Simulation summary

AuPS₂ (space group Pm, No. 6), +2% biaxial strain in the (100) plane
functional: HSE06+D3
softest optical mode frequency at q = 0 (negative if unstable): 106.8 cm-1

CsNa₂CuO₂ (space group I4/mmm, No. 139)
functional: PBEsol
remark: doubtful
unit-cell parameter c: 9.805 Å

TaMo₅ (space group P2/m, No. 10), -1% uniaxial strain along [100]
functional: CHGNet 0.3.0 (machine-learned potential)
volume: 16.2 Å³ per atom

BaMgAsBr (space group P4/nmm, No. 129)
functional: r²SCAN
volume: 29.5 Å³ per atom

LiZrPtIn (space group F-43m), -1% biaxial strain in the (001) plane
functional: vdW-DF3-opt2
strain energy: 1.785 meV/atom
mean in-plane stress σ∥ (positive = tensile): -1.598 GPa

Ni₉FeSn₂ (space group Immm, No. 71)
functional: PET-OMat-S (machine-learned potential)
enthalpy of formation: -0.11 eV/atom

Cs₂PbZnF₆ (space group Fm3̄m, No. 225)
functional: PBEsol
elastic tensor component C44: 19.44 GPa
Poisson's ratio νH in the Hill approximation: 0.325
aggregate compressional wave velocity VP: 3.887 km/s
transverse elastic wave velocity in the polycrystal: 1.980 km/s
elastic-constant Debye temperature TD: 252.1 K

Y₂SeH₄ (space group R3̄m, No. 166), on the lattice of Y2SH4
functional: MACE-MPA-0 (machine-learned potential)
softest optical mode frequency at q = 0 (negative if unstable): 115.0 cm-1